DFT results

A two-dimensional structure of ZrSnTe10 was studied in PBEsol (remark: doubtful), where its work function φ equals 5.1 eV. an AlB2-type molybdenum diboride(11-20) slab (d_slab = 9.1 Å) was studied in r2SCAN+SOC, where its work function φ equals 5.3 eV. Within PBEsol, a CoPtSi4(11-20) slab (R-3m) (d_slab = 7.8 Å) is found to have a work function φ of 5.1 eV. Within PBEsol, a (0001)-oriented film of tantalum disilicide (t ≈ 9 Å, outermost Si atoms replaced with As) is found to have a work function φ of 4.5 eV. Within PBE, a TaNbN(11-20) slab (P3m1) (d_slab = 7.7 Å) is found to have a work function φ of 3.6 eV. a CoNiSi4(11-20) slab (R-3m) (d_slab = 3.8 Å) was studied in PBEsol, where its work function φ equals 4.7 eV. The (11-20) surface of NiHI (P63/mmc) (8.8 Å film) was studied in vdW-DF, where its work function φ equals 5.2 eV. a Ta6Mo(001) slab (C2/m) (d_slab = 21.7 Å) was studied in r2SCAN, where its work function φ equals 3.8 eV.